Calculated properties

formula	symmetry	system	method	energy of formation [eV]
MgZnHf2O6	R3	neutral Mg vacancy, 40-atom cell, from the pure elements	GGA-PBE	7.87